{"compound": "W(110) (clean surface)", "system": "W atom (in C5O5W; bonded to 5 C, and to 3 W of the surface) of reacted W(CO)6 (split into C5O5W (on W) and CO (on W)), coverage = 0.88/nm2", "method": "PBEsol ΔSCF on r2SCAN+rVV10 geometries", "remark": "its lab check passed, but had no case like this; other products may be lower; less sure for a transition metal in a compound", "core-level W 4f7/2 binding energy (from the Fermi level, calibrated to one measured line) [eV]": 31.10, "core-level W 4f7/2 binding-energy shift (relative to the substrate's own line) [eV]": -0.29}